CsK2RbAu2P2 in Pm by HSE06 -> theoretical band-gap energy 1.50 eV